Calculated properties

optB88-vdW//rev-vdW-DF2 run on CH3NCH2 adsorbed on Al/Cu-terminated θ-CuAl2(101) (remark: the same calculation in rev-vdW-DF2 missed its lab check) finished: Ead (negative = bound) = -1.64 eV, ΔE_form with CH4, NH3 and H2 gases as the energy reference = 1.40 eV
PBEsol ΔSCF on r2SCAN+rVV10 geometries run on clean W(110) surface, C atom (bonded to 2 H and 2 C; one of 2 alike) of intact adsorbed BuOH, at a coverage of 0.88/nm² (remark: not checked against measurements) finished: core-level C 1s binding-energy shift (relative to C bonded to 2 H and 2 C in gaseous BuOH, a mean over 2 such atoms, after adding the adsorbate-free surface's work function) = -0.57 eV
r2SCAN+rVV10 on rev-vdW-DF2 geometries run on bare Rh(111), ordered monolayer of the carboxylic acid C12H22O2 (R-COOH → RCOO* + ½ H2, R = undec-10-enyl), 5.36 molecules per nm², 1 per cell (remark: this kind of calculation missed its lab check; such changes were mostly too negative) finished: ΔΦ = -1.31 eV
RPBE on rescaled r2SCAN geometries run on MoSi2 in I4/mmm, (001) cleavage through a layer of substitutional O on Si sites, C11b structure, 2.44 O per nm² or 1 per 4 primitive cells of the plane, charge-neutral cell, cleaved between atomic planes 1.33 Å apart, Si-terminated on both sides (remark: not checked against measurements) finished: change in relaxed cleavage energy per oxygen atom (energy of segregation from the crystal to the cleaved surface, negative means embrittlement) = -4.55 eV, relative shift of the relaxed separation work from the pure-crystal value = -40.2 %, relaxed W_sep (total for the two surfaces) = 2.60 J m-2
RPBE//rev-vdW-DF2 run on reaction Al(acac)Cl2* → Al(acac)Cl* + Cl* on Al-terminated Ni2Al3(10-11), acac: acetylacetonate finished: intrinsic activation energy of the surface step, from the adsorbed reactant = 0.07 eV, transition-state level on the energy profile, with the gas-phase reactant as zero = -0.95 eV
transition-state theory on r2SCAN+rVV10 run on amorphous Ta3N5, reaction Ta-N + H2 → Ta-H + H-N of one molecule with one Ta-N bond, at one 2.15 Å bond picked as typical, with the attacked Ta bonded to 6 N, and the leaving N to 4 Ta at angles of 77°, 103° and 163° to the bond (remark: not checked against measurements; a learned potential made the glass; other bonds change too; the search is unsure in glasses with a metal; the attacked bond doesn't fully break; no tunnelling or back reaction) finished: log₁₀ k (k in s⁻¹, from the reactant complex, 400 °C) = 12.1, log₁₀ k_eff (effective rate per bond in s⁻¹, equilibrium with 1 bar gas, 400 °C) = -7.8, log₁₀ k (k in s⁻¹, from the reactant complex, 900 °C) = 12.4, log₁₀ k_eff (effective rate per bond in s⁻¹, equilibrium with 1 bar gas, 900 °C) = -1.9
r2SCAN+rVV10//rev-vdW-DF2 run on Co(iPr-dad) adsorbed on Co/Si-terminated CoSi(100) precovered with 15.4 Si per nm², 1.56 nm² cell, iPr-dad: 1,4-diisopropyl-1,4-diazabutadiene (remark: the same calculation in rev-vdW-DF2 missed its lab check on clean surfaces; the surface itself rearranges; the layer rearranges into a higher form than its reference, and a lower one may exist; the energy of spin polarization is rev-vdW-DF2's; the layer is metastable; the slab's lower magnetic state isn't used) finished: adsorption energy relative to that on the clean surface (positive = destabilized) = -0.65 eV
TASK on r2SCAN+rVV10 geometries run on P-3m1 HfS2 doped with 1.7×10^21 cm^-3 Br on S sites (5.56% substitution), layered bulk crystal, periodic neutral dopants, pristine r2SCAN+rVV10 cell, no SOC (remark: not checked against measurements) finished: shift of the valence band maximum on doping, referenced to the host atomic cores = -0.130 eV, retained spectral weight at the valence band maximum (VBM) = 92 %, Br-projected weight of the valence-band edge = 2.1 %, VBM spin splitting (minority − majority) = 0.000 eV, ΔE_CBM (doped minus undoped, host cores aligned) = -0.050 eV, unfolded spectral weight of the conduction band minimum = 96 %
r2SCAN-D4//ωB97X-D3(BJ) run on gas-phase ligand-exchange reaction SnH2(CH3)2 + AlH3 → SnH3(CH3) + AlH2(CH3) (remark: not checked against measurements) finished: ΔH_rxn at 298 K = -24.9 kJ mol⁻¹
DD-PBE0 run on O interstitial in amorphous In-Ga-Zn-O (In:Ga:Zn = 2:1:1), at a site where it rests at charge 0 as a peroxide ion, with O bonded to Zn at 2.06 Å, In at 2.18 Å, In at 2.40 Å, and O bonded to In at 2.16 Å, In at 2.19 Å, Zn at 2.28 Å, Fermi level at the conduction band minimum, against ½O2 (remark: a learned potential made the glass; not checked against measurements, and a related check on crystals missed; one site in one model; a lower form exists) finished: energy required to form the defect in charge state -2 = -1.34 eV
HSE06 hybrid DFT run on interstitial-type H defect near the boundary of non-crystalline HfO2 on non-crystalline SiO2, 4.0 Å from interface 1 in a-HfO2, bonded to 1 O for q = +2 and to 3 Hf for q = -1 (remark: one site in one model; the glass itself may hold the carrier; not converged with the cell's size; this method missed its lab check; includes rebonding) finished: vertical trap level ET − EV(a-HfO2) for charge +2 → +1 = 2.10 eV, E_rel (q: +2 → +1, after the vertical transition) = 2.01 eV, mass-weighted atomic displacement on charge capture or emission, ΔQ (+2/+1) = 9.0 amu^½ Å
DD-PBE0 on HSE06 geometries run on sapphire (Al2O3), point defect Mg_Al, charge +1, spin 1, about C1 symmetry, nucleus: O with 4 Al at 1.88 to 2.04 Å, 7.21 Å from the atom with the most spin finished: ¹⁷O isotropic hyperfine coupling constant = -12.7 MHz, anisotropic part b of the ¹⁷O hyperfine interaction (A∥ = a_iso + 2b) = -13.9 MHz, nuclear quadrupole coupling constant of ¹⁷O = -1.06 MHz, atomic spin population (Voronoi partitioning) = 0.158 electrons
r2SCAN+rVV10//rev-vdW-DF2 run on reaction MoCp2Cl2* + H* → MoCp2Cl* + HCl* on Mo(110) precovered with 11.4 H per nm², supercell area of 1.75 nm² (remark: the same calculation in rev-vdW-DF2 missed its lab check on clean surfaces' barriers; an adsorbed state may be short-lived; a lower path, on which other bonds change too, may exist; only an estimate, as no saddle converged) finished: reaction barrier referenced to the separately adsorbed reactants = 3.27 eV
r2SCAN+rVV10 run on 2-cation-layer free-standing (0001) slab of hexagonal wurtzite AlN (P63mc), (2×2) surface cell, OH⁻ on the positive face and H⁺ on the negative face, 3 of each added per 33 Å² (remark: not checked against measurements; it may have no barrier to the lower form; rough, as the bare film leaves this phase; only metastable) finished: E_ads per charge pair put on the faces of the bare film by taking up H2O (negative if favourable) = -2.025 eV
rev-vdW-DF2 run on α-cristobalite SiO2(101) surface with 4.9 single silanol groups per nm², band of the bend of OH bonded to Si (the higher in wavenumber of 2 such; one mode per cell) at the reacting site after the step Mg-O-H* + Hf(NMe2)4 → Mg-O-Hf(NMe2)3* + HNMe2 (earlier: MgCp2 binds at O-H and loses Cp as CpH, then H2O replaces the grafted group's Cp with OH, releasing CpH), 1.6 nm² surface cell (remark: not checked against measurements; the product may have lower forms) finished: per-cell infrared absorption intensity for light polarized normal to the surface = 21 km/mol
r2SCAN molecular dynamics run on BN, N primary knock-on atom (PKA), hexagonal BN structure, bonded to 3 B, 192-atom cell at 0 K, at r2SCAN+rVV10's lattice, kicked about 3° off [11-20], 33° from pointing at a bonded neighbour, on a line that passes 0.1 Å from the N atom 2.5 Å ahead, one trajectory after a recoil of 32.6 eV finished: potential energy relative to the perfect crystal at 2.66 fs = 8.33 eV, potential energy relative to the perfect crystal at 3.76 fs = 12.28 eV, potential energy relative to the perfect crystal at 5.64 fs = 12.86 eV, potential energy relative to the perfect crystal at 7.93 fs = 17.81 eV, potential energy relative to the perfect crystal at 11.66 fs = 22.58 eV, potential energy relative to the perfect crystal at 17.36 fs = 23.37 eV
HSE06 hybrid DFT run on defect complex of Cu_Ga and H near the interface of amorphous HfO2 on amorphous InGaZnO4, depth in a-InGaZnO4 = 3.1 Å, relative to interface 1 (remark: one site in one model) finished: total spin moment in charge state 0 = 1 μB, largest Hirshfeld atomic magnetic moment, on Cu, in charge state 0 = 0.73 μB
PBE0-D3(BJ)/SMD//B3LYP-D4 run on solution-phase reaction HF + Si(OH)3(PH2) → SiF(OH)3 + PH3 (solvent: water), undissociated solutes at 1 mol L⁻¹ in pure water, no explicit solvent molecules (remark: checked against only a few measurements; the continuum hydrates HF too weakly) finished: G(products) − G(reactants) at 25 °C = -116.1 kJ mol⁻¹
r2SCAN on HSE06 geometries run on tetragonal SrTiO3 in I4/mcm, Au on Ti's site, charge 0, spin 1/2, about C1 symmetry, nucleus: O with 1 Ti at 1.87 Å, 1 Au at 2.14 Å and 3 Sr at 2.54 to 2.89 Å, 2.14 Å from the atom with the most spin (remark: this charge is never the stable one; some of the distortion may be the host's own) finished: nuclear quadrupole coupling constant of ¹⁷O = -5.28 MHz, atomic spin population (Voronoi partitioning) = 0.197 electrons
r2SCAN+rVV10 run on a-Sc2O3, one H2 molecule, site of lowest insertion energy in one supercell, nearest atom of the unperturbed glass 2.25 Å from its center, tightest contact H–O 2.06 Å, thermal motion neglected (remark: a learned potential made the glass; for the intact gas, which may also react with the glass) finished: sum of the net Bader charges of the molecule's atoms = -0.04 e, molecular bond length d = 0.759 Å, maximum host-atom displacement = 0.10 Å, distortion energy of the glass matrix = 0.04 eV
ωB97M-V/C-PCM//B3LYP-D4 run on aqueous cleavage of the Si-Ge bond of Si(OH)2-Ge on an edge of a ten-atom cage cut from silicon and capped with H, as on a (100) face, with Si elsewhere (a cluster model of SiGe) by water, +3 explicit H2O, pure H2O, associative (remark: this method missed its lab check) finished: ΔG of the reactant complex vs. separated reactants (25 °C) = 13.9 kJ mol⁻¹, Gibbs free energy of the first transition state (Si-O bond formation) relative to the separated reactants at 25 °C = 57.5 kJ mol⁻¹, Gibbs free energy of the first intermediate (adduct) relative to the separated reactants at 25 °C = 53.1 kJ mol⁻¹, ΔG_TS2 (Si-Ge breaking + H transfer, T = 25 °C, relative to the free reactants) = 57.3 kJ mol⁻¹, relative Gibbs energy ΔG of INT2 (bond cleaved, incoming group bound to the central atom, 25 °C, separated reactants as zero) = 52.8 kJ mol⁻¹, G(TS3, 2 H transfers) − ΣG(isolated reactants) at 25 °C = 60.1 kJ mol⁻¹
rev-vdW-DF2 run on clean Ru(0001) surface, band of the antisymmetric N-C stretch of CH3 bonded to N (mixed with the rock of CH3 bonded to N; the lower in wavenumber of 2 such; one mode per cell) at the reacting site after the step Hf(NMe2)4 → Hf(NMe2)3* + NMe2*, 1.0 nm² surface cell (remark: such values missed their lab check in r2SCAN+rVV10; the product may have lower forms) finished: band position (harmonic approximation) = 1008 cm^-1
r2SCAN meta-GGA run on cubic In2O3, Sn_In-C_O associate, energetically preferred configuration in each charge state (remark: the pair may not be bound; its two charges lie on unlike sites or axes; not checked against measurements) finished: E(+2/0) - E_VBM = 1.52 eV, pressure coefficient of the (+2/0) transition level relative to the valence band maximum = -6 meV/GPa, d(EC − ET)/dp, +2/0 level = 40 meV/GPa
r2SCAN+rVV10 with HSE06 band edges run on rhombohedral Bi2Te3 in R-3m, point defect Co_Bi (remark: spin-orbit coupling matters here, and is left out; less sure for a partly filled d or f shell; this method missed its lab check) finished: E(0/−1) - E_VBM = 0.21 eV, E_CBM - E(0/−1) = 0.63 eV
HSE06 hybrid DFT run on an interstitial O2 molecule in amorphous In-Ga-Zn oxide (In:Ga:Zn = 1:4:1), at a site beside a void where it rests at charge 0 as a triplet O2 molecule, with O bonded to no metal, and O bonded to In at 2.50 Å (remark: a learned potential made the glass; not checked against measurements, and a related check on crystals missed; one site in one model) finished: effective correlation energy U = 0.22 eV
r2SCAN meta-GGA run on amorphous In-Ga-Zn oxide (In:Ga:Zn = 3:2:1), O atom (bonded to 1 In, 1 Ga and 1 Zn; 2.43 Å from the defect) at an O vacancy holding one H (charge -1; as H on metal; the missing O was bonded to 2 In, 1 Ga and 1 Zn; nearest metals Zn at 1.8 Å, Ga at 2.0 Å, In at 2.2 Å, In at 2.6 Å and In at 3.3 Å) (remark: not checked against measurements; a learned potential made the glass; it may ionize in a larger cell; metals trap two of the electrons, and in HSE06 such forms are almost never as stable as charge +1; includes a lasting rearrangement of the glass; without the cell's charged background, about 0.2 eV higher per unit of positive charge; with the core hole its sign may differ) finished: O 1s BE shift (initial state only) vs. mean O BE of the defect-free film = 0.33 eV, O 1s BE shift (initial state only, same atom, defective minus pristine) = 0.03 eV
binary-encounter-Bethe (BEB) theory on G0W0 levels//ωB97X-D3(BJ) run on gaseous As(OH), name: hydroxoarsenic (remark: this method missed its lab check) finished: peak electron-impact total ionization cross section (TICS) = 6.03 Å²
r2SCAN+rVV10 run on amorphous Si3N4 with 4.3 NH2 and 4.3 NH per nm², etch step (*N)2(*NH)Si(NH2) + HF(g) + HF(g) → (*N)2SiF(NH2)···*NH2 + HF(g) (HF adding across the Si-N back bond (to *NH), with a second HF as the proton's relay), at the Si that starts bonded to N at 1.71, N at 1.71, N at 1.81 and N at 1.85 Å, 1.16 nm² cell (remark: one patch of a glass that a learned potential made; one site of one small amorphous model; other bonds change too; the saddle covers only a later part of the step; the surface is metastable, as it has a lower form) finished: zero-point energy difference, transition state minus isolated reactants = 0.22 eV
DFT-LDA run on La-doped, O-deficient tetragonal ZrO2 (P42/nmc) with La on 6.25% of cation sites and compensating vacancies on 1.56% of O sites, on a (001) polar-phase template at -2% epitaxial strain, in its own energetically favored orientation, one Zr30La2O63 quasirandom configuration (remark: the same calculation in r2SCAN+rVV10 missed its lab check) finished: energy difference from the polar Pca2_1 film, E − E_film(Pca2_1) = -23.3 meV per formula unit
DD-PBE0 on HSE06 geometries run on diamond cubic Si, F_i-Te_Si associate, charge 0, spin 1/2, about C3v symmetry, nucleus: Si with 4 Si at 2.35 to 2.36 Å, 5.78 Å from the atom with the most spin, mean of 3 alike (remark: the cell is far too small for this state; sensitive to the k-mesh; rough, as it's sensitive to the k-mesh; the isotropic part lacks core polarization) finished: ²⁹Si a_iso = -23.9 MHz, b(²⁹Si) (A∥ = a + 2b) = -0.28 MHz
r2SCAN+rVV10//rev-vdW-DF2 run on the reaction Cu(cod)* → Cu* + cod* on Al/Cu-terminated η2-CuAl(001) (axes b < c < a), cod: 1,5-cyclooctadiene (remark: the same calculation in rev-vdW-DF2 missed its lab check) finished: intrinsic activation energy of the surface step, from the adsorbed reactant = 1.47 eV
PBE0-D3(BJ)/SMD//B3LYP-D4 run on reaction of NH2OH, via its O atom, with the WO3 cluster model WO2(OH)-OWO2OH that breaks the W–O bond in aqueous solution, plus 3 explicit H2O, etchant conc. 1 M, route beginning with attachment of the incoming group to the metal (remark: this method missed its lab check; the metal has fewer neighbors than in many solids, so may react far more easily than its film; the metal may hold too few waters; ωB97M-V's barriers on metals are below measured ones; forms with a further bridge, which can be much lower, were left out) finished: Gibbs free energy barrier at 25 °C (largest rise from the reactants or any preceding minimum) = 39.5 kJ mol⁻¹, log10(k_Eyring/s⁻¹) per bond at 25 °C with 1 mol/L etchant = 5.9